With SG4, we obtain for tetragonal GaGe2Sb [No. 122] a formation energy of 0.06 eV/atom.
Calculations on TiTaN [P3m1] with DFT-PBEsol yield a formation energy of -1.26 eV/atom.
With DFT-PBEsol, we obtain for monoclinic Ta4CN [No. 12] a formation energy of -0.82 eV/atom.
Calculations on tetragonal Pt8Hf [No. 139] with DFT-r2SCAN yield a formation energy of -0.56 eV/atom.
With vdW-DF-cx, we obtain for Ag2B2SSe3 [C2] (remark: doubtful: it includes the strain energy of another functional's geometry) a formation energy of -0.15 eV/atom.
Calculations on hexagonal In2ZnMg6 [No. 189] with DFT-r2SCAN yield a formation energy of -0.11 eV/atom.
Calculations on monoclinic IrPTe [No. 14] with vdW-DF-C09 (remark: doubtful: it includes the strain energy of another functional's geometry) yield a formation energy of -0.43 eV/atom.
With SevenNet-l3i5 (machine-learned potential), we obtain for hexagonal Ag3Pt2Sc3 [No. 189] a formation energy of -0.79 eV/atom.